crystal & space group & case & functional & remark & result \\
\hline
bare W(110) & - & band of the C-H stretch of CH bonded to two C and W (the highest in wavenumber of 3 such; 2 modes per cell) at the reacting site after the step aniline → NHPh* + H* (aniline dissociates at a bond to H), 1.1 nm² cell & r²SCAN+rVV10 & not checked against measurements; the product may have lower forms & absolute IR intensity A per cell (E-field perpendicular to the surface) 0.7 km/mol \\
N vacancy near the pseudomorphic Al$_{0.25}$Ga$_{0.75}$N/GaN(0001) interface & - & 4.2 Å into the GaN from interface 1, the Ga face, (0001), of GaN against Al0.25Ga0.75N, total charge +1, reaction: the N vacancy + H2 → 2 H on its cations & DFT-r2SCAN & one path at one site in one model; not checked against measurements & activation energy of the forward reaction 0.12 eV; backward barrier 1.92 eV; reaction energy ΔE$_r$ (E$_{FS}$ − E$_{IS}$) -1.80 eV \\
amorphous SiO2 with 4.1 F per nm² & - & ligand transfer F* + Al(C2H5)3 → C2H5* + AlF(C2H5)2, which hands C2H5 to a top Si atom (originally bonded to 3 O and 1 F), 1.45 nm² cell & rev-vdW-DF2//r²SCAN+rVV10 & r2SCAN+rVV10 missed its lab check on barriers; a higher saddle may lie on the way; one patch of a glass that a learned potential made; the surface is metastable, as it has a lower form & activation barrier relative to the adsorbed state 0.86 eV; ΔE$_{TS}$ (relative to the separated reactants) 0.28 eV; reverse barrier from the adsorbed products 1.38 eV \\
amorphous In-Ga oxide (In:Ga = 1:1) & - & O atom (bonded to 2 In and 1 Ga; 2.53 Å from the defect) at interstitial H (charge -1; as H on metal; nearest metals Ga at 1.8 Å, In at 2.1 Å, In at 2.3 Å, In at 3.0 Å and Ga at 3.3 Å) & DFT-r2SCAN & not checked against measurements; a learned potential made the glass; usually not the lowest form at this charge; without the cell's charged background, about 0.2 eV higher per unit of positive charge; with the core hole its sign may differ & initial-state O 1s core-level shift (CLS) from the mean O binding energy in the defect-free film -0.42 eV; initial-state contribution to the O 1s binding energy shift, referenced to the same atom with no defect present -0.19 eV \\
ordered Ga$_{0.25}$Al$_{0.75}$P & P$\bar{4}$3m, cubic & Ce substituting for Ga ($\mathrm{Ce_{Ga}}$), ordered alloy, under the most favorable growth conditions for the defect, Δμ_Ce = -2.51 eV and Δμ_Ga = 0 eV relative to the elemental phases & r²SCAN with HSE06 band edges & not converged with the cell's size; the defect may not keep this charge in a larger cell; not checked against measurements & formation energy (charge +2, Fermi level at VBM) 2.68 eV \\
SiH$_3$SiH$_2$SiH$_2$ on Si-terminated Mo$_3$Si(110) with a preadsorbed N(CH$_3$)$_2$ density of 3.7 × 10¹⁴ cm⁻² & - & slab area 1.35 × 10⁻¹⁴ cm² per cell & rev-vdW-DF2 & the layer rearranges into a higher form than its reference, and a lower one may exist; the search may have missed a lower arrangement of the layer & Bader charge on the adsorbate (net) -0.53 e; adsorption-induced work function change 0.46 eV; highest harmonic wavenumber of the adsorbate 2175 cm⁻¹ \\
one C atom on free-standing monolayer 1H-WS$_2$ with two S vacancies, one in each face and as close as they can be & - & - & transition-state theory on RPBE-D3(0) on r²SCAN+rVV10 geometries & not checked against measurements; bonds of the sheet break open; only between two bound sites, not for getting free; leaving the opening costs more; rough, by a factor of ten or more; no tunnelling & decadic logarithm of the rate coefficient in s⁻¹ for surmounting the through-sheet barrier from the landing site at 25 °C 3.3; decadic logarithm of the rate coefficient in s⁻¹ for surmounting the through-sheet barrier from the landing site at 400 °C 8.8 \\
NiCl$_2$ (10$\bar{1}$4) with one NiCl$_2$ unit added & - & reaction Ni* + Cl* + HBr(g) → NiBr* + HCl(g) at the added Ni atom (originally bonded to 4 Cl), periodic surface cell, 1.44 nm² in area & RPBE//r²SCAN+rVV10 & not checked against measurements; its electronic state is in doubt & ΔE$_{rxn}$ for the ligand-uptake step -0.17 eV \\
rutile-phase GeO$_2$ (space group P42/mnm) with 6.25% of the Ge atoms replaced by Zr (2.2×10²¹ cm⁻³) & - & periodically repeated neutral dopants, lattice constants fixed at the undoped r2SCAN values, no SOC & DFT-r2SCAN & the same calculation in HSE06 missed its lab check & theoretical Δ(E$_C$ − E$_V$) on doping for the host-like band edges 0.339 eV \\
SiMe3(NHSiMe3) adsorbed on bare monoclinic HfO2(001) & - & coverage 0.95 per nm², reacted: split into SiC3H10N (on Hf) and SiC3H9 (on O), 1 Si-N bond opened & HSE06-D3//r²SCAN+rVV10 & not checked against measurements; the surface is metastable, as it has a lower form; other products may be lower & reactive adsorption energy E$_{ads}$ vs. gas-phase adsorbate (more negative = stronger binding) -3.37 eV \\
wurtzite ZnS with Ca on 4.17% of the cation sites & - & stress-free, one quasi-random Zn46Ca2S48 cell & DFT-r2SCAN & not checked against measurements & lattice parameter a 3.836 Å; unit-cell edge c 6.275 Å \\
clean ($\bar{1}$11) face of ZrO$_2$ in the monoclinic phase & - & surface Zr atom (bonded to 6 O, and to F of the adsorbate; 1.1 Å below the adsorbate-free surface's top heavy atom; one of 3 alike) beside intact adsorbed WF6, adsorption density 0.75 nm⁻² & r²SCAN on r²SCAN+rVV10 geometries & at best metastable, as a reacted form is lower & net Bader charge of the zirconium atom in the ground state 2.65 e; final-state partial charge on Zr from Bader analysis, including the charge of the core hole 2.72 e; difference between the highest and lowest initial-state Zr 3d5/2 shifts of like atoms 0.42 eV \\
a-InGaZnO (In:Ga:Zn = 4:1:1) & - & O atom (bonded to 4 In at 2.19 to 2.22 Å), pristine, quenched model 5 & LAK on r²SCAN geometries & such values missed their lab check; a learned potential made the glass & ¹⁷O quadrupolar coupling constant C_Q 3.39 MHz \\
hfac* + CH$_3$OH* → Hhfac* + CH$_3$O* on Ir(211) & - & Hhfac: hexafluoroacetylacetone (enol), hfac: hexafluoroacetylacetonate & optB88-vdW//rev-vdW-DF2 & not checked against measurements & ΔE of reaction with adsorbates at infinite separation -0.36 eV \\
isolated Co adatom on Rh(110) & - & - & r²SCAN+rVV10 & this method missed its lab check on barriers; the slab's magnetism may be an artefact & minimum activation energy for surface diffusion by hopping 0.443 eV; E$_d$ (hopping, second easiest direction) 1.363 eV; E$_a$ for exchange with a surface atom 0.595 eV \\
dissociation of [Fe(NO$_3$)(H$_2$O)$_5$]⁺ into [Fe(NO$_3$)(OH)(H$_2$O)$_4$] and H⁺ in aqueous solution & - & ligand, in any protonation state: nitrate & ωB97M-V/SMD//B3LYP-D4 with 12 explicit outer waters & this method missed its lab check; the method's mean absolute error on like measurements is 1.6 log units & pKa value at 25 °C 5.8; standard molar Gibbs energy of reaction at 25 °C 33.1 kJ/mol \\
quartz-type germanium dioxide & - & defect pair of Si substituting for Ge and Hf substituting for Ge ($\mathrm{Si_{Ge}}$–$\mathrm{Hf_{Ge}}$), charge +1, spin 1/2, about C1 symmetry, nucleus: O with 1 Si at 1.60 Å and 1 Ge at 1.76 Å, 2.53 Å from the atom with the most spin & r²SCAN on HSE06 geometries & HSE06, which gave the structure, may spread the hole too far; in a test radical the isotropic part was over 25% off the all-electron value & ¹⁷O isotropic hyperfine coupling constant -13.3 MHz; ¹⁷O dipolar hyperfine coupling T (A∥ = a$_{iso}$ + 2T) -23.1 MHz \\
a-InGaZnO (In:Ga:Zn = 10:1:1) & - & O atom (bonded to 3 In and 1 Zn; to 4 In without the defect; 3.85 Å from the defect) at an O vacancy holding two H (charge +2; as one H on metal and a hydroxyl; the missing O was bonded to 3 In and 1 Ga; nearest metals Ga at 1.8 Å, In at 2.2 Å, In at 2.5 Å, In at 2.8 Å and In at 3.6 Å) & DFT-r2SCAN & such values missed their lab check; a learned potential made the glass; includes a lasting rearrangement of the glass & ¹⁷O quadrupolar coupling constant C_Q -2.15 MHz; quadrupole asymmetry parameter η 0.50 \\
AlN (P63mc) with Ge on 1.39% of the Al sites (6.7×10²⁰ cm⁻³) & - & periodic array of neutral dopants, at the undoped r2SCAN lattice, no spin-orbit coupling & LAK on r²SCAN geometries & not checked against measurements; the conduction band edge is ill-defined & doping-induced shift of the lowest level of the split conduction band edge (minority spin) -0.437 eV; spectral weight carried by the lowest level split from the bottom of the conduction band, for minority spin 42 %; shift due to doping of the second-lowest minority-spin level arising from the splitting of the conduction band minimum (CBM) 0.203 eV; spectral weight of the second-lowest minority-spin level derived from the conduction-band edge 55 % \\
adsorbate-free Ru(0001) & - & band of the torsion of CH3 bonded to three Ru (one mode per cell) at the reacting site after the step AlMe2(OiPr) → AlMe(OiPr)* + Me*, computational cell 1.0 nm² in area & DFT-PBEsol & not checked against measurements; the product may have lower forms & absolute IR intensity A per cell (E-field perpendicular to the surface) 0.1 km/mol \\
cubic yttrium oxide & Ia$\bar{3}$, cubic & defect pair of a vacant O site and N substituting for O ($\mathrm{Va_{O}}$–$\mathrm{N_{O}}$), charge -1, C1 symmetry, local vibrational mode: the only one & RPBE at r²SCAN's lattice & its lab check passed, but had no case like this; may lie within the host's longitudinal optical band & harmonic wavenumber 620 cm⁻¹ \\
RuSi & Pm-3m & dissolved Zn, rich limits set by the pure elements or spontaneous vacancies, ignoring other compounds & PBEsol on r²SCAN geometries & the same calculation in r2SCAN missed its lab check; may not be converged with the cell's size; this route is in doubt & Q (V_Si mechanism, equilibrium, Ru-rich, from the most stable site) 2.21 eV; Si-rich equilibrium activation enthalpy of diffusion via V_Si, with its most stable site as the zero of energy 3.13 eV \\
(01$\bar{1}$2)-oriented InF$_3$ surface & - & ligand transfer F* + NbCl5 → Cl* + NbFCl4, which hands Cl to a top In atom (originally bonded to 6 F), periodic surface cell, 1.17 nm² in area & HSE06-D3(BJ)//r²SCAN+rVV10 & not checked against measurements & energy of adsorption before the reaction step (negative if bound) -1.67 eV; net reaction energy including product desorption, relative to the separated reactants -0.58 eV \\
pristine In$_{0.5}$Ga$_{0.5}$As(110) & - & etch step COF2(g) → COF (on 1 As) + F (on 1 In) (COF2 breaking its C-F bond), simulation box with 1.46 nm² in-plane area & r²SCAN+rVV10 & not checked against measurements; the adsorbed state is a chemically bound adduct; the alloy is an ordered stand-in; the path starts from an adduct & energy change on adsorption of the intact reactant (negative if bound) -0.58 eV \\
α-alumina & - & defect pair of the Cu interstitial and Mg substituting for Al ($\mathrm{Cu_{i}}$–$\mathrm{Mg_{Al}}$), charge +1, spin 1/2, about C1 symmetry, nucleus: O with 3 Al at 1.87 to 2.08 Å, 1 Cu at 1.94 Å and 1 Mg at 2.08 Å, 1.94 Å from the atom with the most spin & DD-PBE0 on HSE06 geometries & - & ¹⁷O isotropic hyperfine coupling constant -35.4 MHz; ¹⁷O dipolar hyperfine coupling T (A∥ = a$_{iso}$ + 2T) -13.8 MHz; atomic spin population (Voronoi partitioning) 0.070 electrons \\
the gas-phase dissociative electron attachment e⁻ + YCl2(NMe2) → YCl2⁻ + NMe2 & - & - & CCSD(T)//ωB97X-D3(BJ) & not checked against measurements & minimum energy thermochemically required for the reaction at 0 K 2.24 eV \\
ordered Hf$_{0.5}$Zr$_{0.5}$O$_2$ & P$\bar{1}$, triclinic & Mn substituting for Zr ($\mathrm{Mn_{Zr}}$), ordered alloy, elemental reference states for all atomic chemical potentials & rev-vdW-DF2 with HSE06 band edges & not checked against measurements & formation energy with the Fermi level at midgap 6.39 eV; defect charge state q (E$_F$ at midgap) -1 e \\
a-InGaZnO (In:Ga:Zn = 1:2:1) & - & O atom (bonded to 3 Ga; 2.81 Å from the defect) at an O vacancy holding one H (charge +1; as H on metal; the missing O was bonded to 1 In and 2 Ga; nearest metals Ga at 1.8 Å, Ga at 2.2 Å, In at 3.3 Å, In at 3.4 Å and Ga at 3.5 Å) & LAK on r²SCAN geometries & such values missed their lab check; a learned potential made the glass & ¹⁷O quadrupolar coupling constant C_Q 5.18 MHz \\
amorphous ternary oxide containing gallium and zinc in a mole ratio of 1 to 2 & - & O atom (neighbours Ga at 1.85 Å (which has 4 O), Zn at 1.90 Å (4 O), Zn at 1.97 Å (4 O); 3.88 Å from the defect) at interstitial H (charge -1; as H on metal; nearest metals Ga at 1.6 Å, Ga at 2.4 Å, Zn at 3.0 Å, Zn at 3.2 Å and Zn at 3.3 Å) & DFT-r2SCAN & not checked against measurements; a learned potential made the glass; usually not the lowest form at this charge; includes a lasting rearrangement of the glass; without the cell's charged background, about 0.2 eV higher per unit of positive charge; with the core hole its sign may differ & initial-state O 1s core-level shift (CLS) from the mean O binding energy in the defect-free film -0.37 eV; initial-state contribution to the O 1s binding energy shift, referenced to the same atom with no defect present -0.42 eV \\
reaction TaF$_5$* → TaF$_4$* + F* on Si-terminated TaSi$_2$(10$\bar{1}$2) precovered with 15.7 F per nm² & - & slab area 1.53 × 10⁻¹⁴ cm² per cell & r²SCAN+rVV10//rev-vdW-DF2 & the same calculation in rev-vdW-DF2 missed its lab check on clean surfaces' barriers; the layer has a lower arrangement that the search missed; the surface itself rearranges; counts from the reactant's rearranged layer; the search may have missed a lower arrangement of the layer; may include a further rebuilding of the surface & TS energy shift, covered minus clean surface, gas-referenced 0.14 eV \\
SnSSe (S-Sn-Se from the bottom) on SnSe$_2$ bilayer in AbC AbC stacking & - & stacking order: bottom → top, anions: uppercase, in-plane lattices: strained to match & HSE06-D3(BJ) on r²SCAN+rVV10 geometries & not checked against measurements & potential step (top vacuum minus bottom vacuum) 251.8 mV \\
CoCp2 adsorbed on bare θ-TaN(0001), ending in Ta & - & molecularly adsorbed at 1.12 per nm² & r²SCAN+rVV10 & partly dissociated, with a bond stretched by over 18%; the surface is metastable, as it has a lower form & Bader charge on the adsorbate (net, positive for electron loss) -4.16 e; work function change upon adsorption -1.97 eV; absolute Hirshfeld spin moment of the adsorbate 1.68 Bohr magnetons \\